Simulation summary

Compound & System & Functional & Remark & Isotropic ⁸⁹Y hyperfine coupling a [MHz] & Axial ⁸⁹Y hyperfine coupling b (A∥ = a + 2b) [MHz] \\
\hline
bixbyite Y$_2$O$_3$ & Sb atom occupying an Y lattice site (SbY), charge -3, spin 1/2, on the Y site with 6 O at a mean 2.28 Å, about C2 symmetry, nucleus: Y with 6 O at 2.19 to 2.35 Å, 5.85 Å from the atom with the most spin, mean of 2 alike & PBEsol on HSE06 geometries & this charge is never the stable one; the isotropic part lacks core polarization & -5.33 & -0.23 \\